platinum silicide in Pnma, MnP-type, b < a < c, uniaxial tension along [100], all other stress components relaxed by r²SCAN (remark: in r2SCAN the structure is unstable, or nearly so, even before it's strained) => volumetric strain at a tensile strain of 1% 0.4 %, volumetric strain at a tensile strain of 2.5% 1.0 %, volumetric strain at a tensile strain of 5% 1.9 %, volumetric strain at a tensile strain of 7.5% 2.9 %, volumetric strain at a tensile strain of 10% 4.0 %, volumetric strain at a tensile strain of 11.5% 4.7 %
O vacancy with Mg in place of Hf beside it near the interface of amorphous HfO2 on amorphous In2O3, d<sub>int</sub> = 0.6 Å (in a-In<sub>2</sub>O<sub>3</sub>, from interface #1) by HSE06 (remark: one site in one model; this method missed its lab check) => isotropic O-17 hyperfine coupling constant of the atom with the largest spin density, charge state +1 -50.7 MHz
an N vacancy with added H near the interface of SiO2 on the polar faces of GaN, 1.3 Å into the GaN from interface 1, the Ga face, (0001), of GaN against SiO2 by HISS (remark: one site in one model; a metastable level in HSE06; the passivant doesn't stay bonded at the defect; includes a wider rearrangement of the stack; the same calculation in HSE06 missed its lab check) => Fermi level position above the GaN VBM where the stable charge state changes between -1 and -2 3.67 eV
zinc-blende boron nitride, (V<sub>N</sub>–C<sub>N</sub>) defect complex, charge -1, spin 1/2, about Cs symmetry, nucleus: B with 2 N at 1.53 to 1.54 Å and 1 C at 1.56 Å, 2.53 Å from the atom with the most spin by HSE06 (remark: in a test radical the isotropic part was over 25% off the all-electron value) => isotropic ¹¹B hyperfine coupling constant 71.8 MHz, A<sub>dip</sub>(¹¹B) (A∥ = A<sub>iso</sub> + 2A_dip) 7.93 MHz
isolated Rh adatom on a 1T-HfS<sub>2</sub> monolayer by HSE06//r²SCAN+rVV10 (remark: the same calculation in r2SCAN+rVV10 missed its lab check on barriers) => activation energy for adatom hopping along the easiest direction 0.863 eV
polar Pca2_1 Hf<sub>0.5</sub>Zr<sub>0.5</sub>O<sub>2</sub>(001) slab between the O faces of two RuO<sub>2</sub>(100) electrodes shorted together, 8 cation planes thick, ordered alloy, rutile RuO2 strained to fit the film, abrupt single-domain model, polarization counted from cubic fluorite, with 1/2 O added for each outermost cation at its top interface, polarized toward the top interface by spin-polarized r²SCAN+rVV10 on geometries relaxed without spin (remark: the same calculation in HSE06 missed its lab check) => Schottky barrier for electrons Φ<sub>Bn</sub> (P away from the contact) 3.70 eV, conduction-band offset from the electrode Fermi level (P toward the interface) 4.12 eV, hole SBH at the interface on the tail side of the polarization vector 0.95 eV, E<sub>F</sub> − E<sub>V</sub> at the interface that the polarisation points towards 0.53 eV
diffusion of the interstitial C along the coincidence interface of Al3Sc(111) with Ta-terminated WC-type TaN(0001), periodic interface cell with 1:4 surface cells, 0° between the lattices, TaN strain -1.6% × -1.6% by RPBE (remark: the same calculation in r2SCAN missed its lab check; an idealized interface) => migration barrier along [10-1] 1.75 eV, migration barrier along [-12-1] 1.75 eV, lowest-direction migration energy relative to bulk -0.01 eV, migration barrier in the easiest direction minus the bulk's, plus the segregation energy -0.61 eV
Ir(111) (clean surface), ordered monolayer of the phosphonic acid C6H2F5O3P (R-PO(OH)2 → RPO3H* + ½ H2, R = pentafluorophenyl), 3.14 molecules/nm², 2 per cell by r²SCAN+rVV10 on rev-vdW-DF2 geometries (remark: not checked against measurements; a thicker slab probably binds a little more strongly) => per-molecule reaction energy ΔE<sub>r</sub> (from the uncoated surface and gaseous reactant, ΔE<sub>r</sub> < 0 favorable) -1.94 eV